crystal	symmetry	theory	N(E) within ~0.2 eV of EF [states/eV per atom]	Fermi-surface average of vF [10⁵ m/s]
Ag2CuAl	P4mm	DFT-r2SCAN	0.238	10.60